DFT results

[TPSS] CoPtNiSi3 (Pmm2), -1% biaxial strain in the (100) plane: density of states within about 0.2 eV of the Fermi energy = 0.548 states/eV per atom
[r²SCAN+rVV10] Ti2SiAsTe2 (P-4m2): density of states within about 0.2 eV of the Fermi energy = 0.327 states/eV per atom
[DFT-r2SCAN] Zr2C (#164): density of states within about 0.2 eV of the Fermi energy = 0.609 states/eV per atom, average vF = 3.282 10⁵ m/s, Hill shear modulus = 51.94 GPa, Young's modulus (Voigt–Reuss–Hill average) = 136.8 GPa, c11 = 301.2 GPa, c12 = 62.20 GPa
[DFT-HSE06] SrMoCO2 (#123) (remark: doubtful): density of states within about 0.2 eV of the Fermi energy = 0.126 states/eV per atom
[SCAN] Pd6Se (#166): density of states within about 0.2 eV of the Fermi energy = 0.769 states/eV per atom
[mTASK] Ta2HfVC3 (#8): density of states within about 0.2 eV of the Fermi energy = 0.384 states/eV per atom
[DFT-r2SCAN] CuO (#64), +1% uniaxial strain parallel to [100]: density of states within about 0.2 eV of the Fermi energy = 0.613 states/eV per atom, energy relative to the unstrained structure = 0.875 meV atom⁻¹, σ_uniaxial (tensile > 0) = 2.448 GPa
[DFT-r2SCAN] Ti2Cu3 (#63), [001]–[100] shear strain: +1.5%: density of states within about 0.2 eV of the Fermi energy = 0.519 states/eV per atom, spin polarization near EF = 17.50 %, highest spin moment of any atom = 0.578 μ_B, energy relative to the unstrained structure = 0.585 meV atom⁻¹, σ_shear = 0.921 GPa
[DFT-HSE06] La2LuSn2 (Immm), on the lattice of La2ScSn2: density of states within about 0.2 eV of the Fermi energy = 0.595 states/eV per atom, Hill shear modulus = 43.21 GPa, Young's modulus (Voigt–Reuss–Hill average) = 106.9 GPa, VRH Poisson's ratio = 0.236, polycrystalline P-wave velocity = 4.085 km s⁻¹, polycrystalline transverse sound velocity = 2.400 km s⁻¹
[DFT-PBEsol] Ta (#225): density of states within about 0.2 eV of the Fermi energy = 1.208 states/eV per atom, average vF = 5.732 10⁵ m/s
[v2-sregTM] Mo5V3 (#65): density of states within about 0.2 eV of the Fermi energy = 0.536 states/eV per atom
[DFT-PBEsol] Mn3Ge (#221), uniaxial [001] strain of +3%, laterally clamped: density of states within about 0.2 eV of the Fermi energy = 1.179 states/eV per atom, average vF = 1.839 10⁵ m/s, spin polarization near EF = 52.63 %, highest spin moment of any atom = 1.751 μ_B, magneto-crystalline anisotropy energy per atom (positive values indicate an easy axis) = -0.054 meV atom⁻¹, volumetric magnetocrystalline anisotropy Kmc (positive for easy axis, negative for easy plane) = -0.724 MJ/m³ [measured: unstrained Mn3Ge (D0_22, I4/mmm): magnetic anisotropy constant = 0.91 MJ/m³ (298 K); unstrained Mn3Ge (hexagonal, P63/mmc): ordered moment = 2 μB (for Mn, neutron diffraction)]